Computed values

Crystal  Symmetry  Case  Method  Result
MgAl2SnAs4  I-42m  -  TM  electron band mass 0.37 m₀
Cs2RbMg3H9  R-3m  -1% uniaxial strain along [11-20]  DFT-HSE06  min. optical phonon freq. at Γ (imag. as negative) 55.40 cm⁻¹